Computed values

According to r²SCAN+rVV10, Au3Bi4Pr3 (No. 220) has a one-dimensional rms displacement of Pr atoms at 298 K of 0.092 Å, a one-dimensional rms displacement of Au atoms at 298 K of 0.100 Å and a one-dimensional rms displacement of Bi atoms at 298 K of 0.087 Å.